Calculated properties

NaKH2 (R3m)
functional: vdW-DF
hole mass (harmonic mean over directions): 1.645 m_e

CrMn2Ga (Fm-3m)
functional: SOGGA
remark: doubtful
magnetic moment: 0.26 μB/atom